Calculated properties

SnAs₄O₁₂ (space group Pbcn)
functional: DFT (r2SCAN)
elastic shear modulus: 40 GPa
elastic modulus: 95 GPa